First-principles data

When Ca<sub>6</sub>ZrO<sub>8</sub> in Fm-3m, No. 225 is calculated with G0W0 with spin-orbit coupling, the calculated band gap is 6.82 eV.